Computed values

With r2SCAN, we obtain for VNi₅ (space group C2/m, #12) (on the lattice of TiNi5) a mean nearest-neighbour distance of 2.477 Å and an average of the 12 shortest interatomic distances from the V site of 2.499 Å.
Calculations on Sn₆Ge₅Si₅ (space group P3m1, #156) with PBEsol yield a V/N of 26.0 Å³/atom.
Calculations on Ti4RuFe3 (space group I4/mmm) (at 2 GPa) with PBEsol yield a V/N of 12.7 Å³/atom.
Calculations on C₈H₁₆N₂O₈S₂ (space group P1̄, #2) (at 2 GPa) with HSE06+D3(BJ) yield a computed band gap Eg of 4.56 eV.
Calculations on Mn₇Ge (space group Fm3̄m, #225) with PET-OMat-S (machine-learned potential) yield a modulus of rigidity (Hill average) of 36.67 GPa, an isotropic Young's modulus in the Voigt–Reuss–Hill (VRH) scheme of 91.90 GPa, a second-order elastic constant C11 of 67.58 GPa, a second-order elastic constant C12 of 59.26 GPa, a second-order elastic constant C44 of 103.1 GPa and a νH of 0.253.
Calculations on Pt5Ni (space group P4/mmm) (spins ferromagnetic) with HISS yield a computed band gap Eg of 0.00 eV.
With GW (G₀W₀@PBE), we obtain for elemental silicon (space group C2/m, #12) (+3.6% biaxial strain in the (010) plane) a computed band gap Eg of 1.16 eV. Experiment gives unstrained Si (cubic, Fd-3m) a band gap of 1.12 eV (298 K).
With PBEsol, we obtain for RhCo₇ (space group Fm3̄m, #225) (+3% biaxial strain in the (001) plane) an E(ε) − E(0) of 15.17 meV per atom and an avg. in-plane stress (+ = tension) of 6.702 GPa.